Experimentally, AlNi2Ta (Heusler, Fm-3m) has a band gap of 0 eV (a metal, no gap). Within HSE06, AlNi2Ta (P4/mmm, no. 123) is found to have a calculated band gap of 0.00 eV. Within HISS, Al3InN3As (P3m1, no. 156) is found to have a calculated band gap of 0.00 eV.